Computed values

With r2SCAN+D3(BJ), we obtain for In4S2Se3Te [Pm] (remark: doubtful: the gap is so narrow that the bands may be inverted) a hole effective mass (harmonic mean over directions) of 0.472 m0.
Calculations on YTiSi<sub>2</sub>O<sub>7</sub> [C2] with r2SCAN meta-GGA yield a maximum local spin moment of 0.773 μ_B.
With r2SCAN meta-GGA, we obtain for the point defect Vac<sub>Ge</sub>[0] (6-fold site) in Nb<sub>10</sub>Ge<sub>7</sub> [P-31m] (periodic cell with 34 atoms) a mean density of states in a window of roughly ±0.4 eV centred on E<sub>F</sub> of 0.593 states/eV per atom.
Calculations on a neutral Au-on-Pd antisite in PdAuO2 [P63/mmc] (32-atom cell, from the pure elements) with MACE-MPA-0 (machine-learned potential) yield a defect formation energy of 1.18 eV.
With HISS, we obtain for RbCl<sub>2</sub>(100) surface [I4/mmm] (slab thickness = 4.5 Å) (remark: doubtful: it includes the strain energy of another functional's geometry) a surface energy σ of 0.20 J/m².
Calculations on HfTiZnGa [I-4m2] with r2SCAN meta-GGA yield a mean density of states in a window of roughly ±0.2 eV centred on E<sub>F</sub> of 0.734 states/eV per atom and a Fermi velocity averaged over the Fermi surface of 3.436 10⁵ m/s.
With r2SCAN+SOC, we obtain for MgNb<sub>2</sub>Ir<sub>2</sub>(100) surface [P4/mbm] (slab thickness = 7.6 Å) a surface energy σ of 2.62 J/m².
Calculations on a neutral Cu interstitial in Ge2Si5C5Sn2 [R3m] (42-atom cell) with DFT-LDA yield a mean density of states in a window of roughly ±0.4 eV centred on E<sub>F</sub> of 0.119 states/eV per atom.